formula, symmetry, method, result
Y2Al2O5Cl2, "I4/mmm, tetragonal", r2SCAN+D4, crystallographic density D_x 3.80 g/cc
BeB2Te4, "I-4, tetragonal", r2SCAN+rVV10, crystallographic density D_x 5.78 g/cc; energy relative to competing phases 196 meV per atom; cohesive energy per atom 3.72 eV atom⁻¹
Rb2ZrAs2, P-3m1, r2SCAN+rVV10, crystallographic density D_x 3.82 g/cc; energy relative to competing phases 165 meV per atom; cohesive energy per atom 3.45 eV atom⁻¹; density of states at the Fermi energy 0.40 per eV per atom
BaCaCl8, "P2/m, monoclinic", r2SCAN+rVV10, crystallographic density D_x 2.68 g/cc; energy relative to competing phases 69 meV per atom; cohesive energy per atom 3.26 eV atom⁻¹
PbBiO2F, "P2221, orthorhombic", PBEsol, crystallographic density D_x 8.15 g/cc
NdRh3P, "P4mm, tetragonal", r2SCAN, crystallographic density D_x 9.45 g/cc; energy relative to competing phases -40 meV per atom; density of states at the Fermi energy 0.52 per eV per atom
Ca3Au3InAs2, P-62m, r2SCAN, crystallographic density D_x 8.28 g/cc; cohesive energy per atom 3.62 eV atom⁻¹; density of states at the Fermi energy 0.212 per eV per atom
MgZn(SeCN)4, "R3, rhombohedral", r2SCAN, crystallographic density D_x 2.69 g/cc; energy relative to competing phases 424 meV per atom; cohesive energy per atom 4.41 eV atom⁻¹
TlGa(BO3)2, R-3, r2SCAN, crystallographic density D_x 6.54 g/cc; energy relative to competing phases -8 meV per atom; cohesive energy per atom 5.47 eV atom⁻¹
half-Heusler LiInSn, -, r2SCAN, crystallographic density D_x 5.28 g/cc; energy relative to competing phases 36 meV per atom; cohesive energy per atom 2.68 eV atom⁻¹; density of states at the Fermi energy 0.04 per eV per atom
W2KrS4, "P-6m2, hexagonal", r2SCAN+rVV10, crystallographic density D_x 5.67 g/cc; energy relative to competing phases 32 meV per atom; cohesive energy per atom 4.93 eV atom⁻¹
CaMgNi2N2, "P-4m2, tetragonal", r2SCAN, crystallographic density D_x 4.38 g/cc; energy relative to competing phases 37 meV per atom; cohesive energy per atom 4.38 eV atom⁻¹; density of states at the Fermi energy 0.29 per eV per atom